First-principles data

formula & space group & case & method & remark & result \\
\hline
OH- and NH-covered beta-phase Si3N4(0001) (6.0 and 6.0 per nm², respectively) & - & surface O atom (bonded to Si, and to B of the adsorbate; accepting an H bond from N; level with the adsorbate-free surface's top heavy atom) beside intact adsorbed BF3, surface coverage 0.67 nm⁻² & r2SCAN on r2SCAN+rVV10 geometries & the surface is metastable, as it has a lower form; a bond of the surface opens & ground-state partial charge on O from Bader analysis -1.59 e; O Bader charge (core-hole state, incl. hole charge) -0.91 e \\
adsorbate-free β-phase Mo2N(001) & - & ordered monolayer of the carboxylic acid C5H10O2 (R-COOH → RCOO* + ½ H2, R = butyl), surface density 3.69 molecules per nm², 2 in each cell & BEEF-vdW on rev-vdW-DF2 geometries & this kind of calculation missed its lab check; r2SCAN+rVV10's magnetism here may be an artefact; such changes were mostly too negative & work function shift ΔΦ on coating -0.85 eV \\
α-GeSe & Pnma & Si on Se's site & HSE06 & a charge may not be stable & transition level (2+/0) above Ev 0.30 eV; transition level (2+/0) below Ec 1.07 eV \\
MFM capacitor at V = 0 (film: Pca21 Hf0.5Zr0.5O2 (001), both electrodes: TaN (111) with Ta termination) & - & 8 cation planes thick, ordered alloy, rock-salt TaN strained to fit the film, abrupt single-domain model, polarization counted from cubic fluorite, with 1/2 O added and 1/2 H added for each outermost cation at its top interface, polarized away from the top interface & LDA on r2SCAN+rVV10 geometries & not checked against measurements; an electrode reconstructed; a band edge may be pinned at the Fermi level & out-of-plane electric field in the film (negative when opposite to the polarization) 7.5 MV/cm \\
Cu-substituted CdTe (F-43m, 6.25% Cu occupancy on the Cd site, 9.0×10²⁰ cm⁻³) & - & non-SOC calculation, ordered array of charge-neutral dopants, undoped r2SCAN+rVV10 cell parameters & TASK on r2SCAN geometries & not checked against measurements & free holes per dopant 1 \\
Ba-doped rock-salt CaO (1 Ba replacing Ca in 16 formula units) & - & space group Im-3m, no applied stress, a ≤ b ≤ c in the pseudocubic setting & r2SCAN+rVV10 & this method missed its lab check & soft-mode frequency along the a axis 238 cm⁻¹; soft-mode frequency (E ∥ b) 238 cm⁻¹; soft-mode frequency ωs in the c direction 238 cm⁻¹; a-axis soft-mode contribution normalized to the a-axis ionic dielectric constant 0.64; b-axis soft-mode contribution normalized to the b-axis ionic dielectric constant 0.64; soft-mode dielectric strength normalised to the sum over all polar phonons (E ∥ c) 0.64 \\
(Sr, Hf)-codoped w-AlN with Sr on 4.17% and Hf on 4.17% of cation sites & - & stress-free, single Al44Sr2Hf2N48 special quasirandom structure, collective polarization reversal through the hexagonal-BN-like intermediate & r2SCAN+rVV10 & - & mean anion shift relative to the cation sublattice 1.168 Å; average effective charge carried by an anion during switching -2.98 e \\
surface reaction SiClOCH(CH3)2* → CH3CH(CH3)O* + SiCl* on C54 TiSi2(131) (Si/Ti termination, a < b < c setting) & - & - & harmonic transition-state theory on RPBE//rev-vdW-DF2 & - & log10(k1/s⁻¹), forward step, T = 200 °C 8.9; log10(k1/s⁻¹), forward step, T = 300 °C 9.6; log10(k1/s⁻¹), forward step, T = 400 °C 10.1; log10 of the backward rate constant in site⁻¹ s⁻¹ at 300 °C and unit coverages 6.7 \\
a Si dangling bond (backed by three O) near the interface of nitrided SiO2 on Si0.75Ge0.25(110) strained to Si & - & 6.1 Å into the amorphous SiO2 from interface 1, total charge 0, reaction: Si• + HF → Si-F + H & LC-ωPBE & one path at one site in one model; the released atom ends up bonded, not free; not checked against measurements & energy of the transition state with respect to the neutral dangling bond plus free HF 0.80 eV; final-state energy on the reaction path, measured from the unreacted neutral dangling bond and isolated HF -1.82 eV \\
Sb2Te3 & - & struck Sb lattice atom, Bi2Te3-type, 6 Te nearest neighbours, 140 atoms, 0 K, lattice fixed at r2SCAN+rVV10, PKA launched about 3° off [0001], 53° away from a bonded neighbour, passing 2.2 Å from the Te atom lying 4.8 Å ahead, one run with an 4.38 eV PKA & r2SCAN molecular dynamics & - & total number of atoms left in interstitial, off-lattice or antisite positions 1; N_repl (same-species replacements) 0.00; final PKA displacement 2.6 Å \\
interstitial H near the interface of HfO2/SiO2 on Si(001) & - & 2.8 Å into the amorphous SiO2 from interface 3, the second interface of SiO2 with HfO2, bonded to 1 O at charge +1, bonded to 1 Hf at charge -1 & HSE06 & one site in one model; this method missed its lab check; includes rebonding & configuration-coordinate difference ΔQ between the +1 and -1 charge states 8.3 amu^½ Å \\
Si(110), with one H on each top Si atom & - & etch step (*Si)Si(OH)3 + H2O2(g) → *Si(OH) + Si(OH)4(g) (H2O2 breaking the last Si-Si back bond; once the site has reacted with 2 H2O), 1.25 nm² cell & RPBE//r2SCAN+rVV10 & r2SCAN+rVV10 missed its lab check on barriers; a lower path may exist & ΔE‡ relative to the adsorbed reactants 1.38 eV; transition-state energy minus the sum of the isolated reactant energies 1.22 eV \\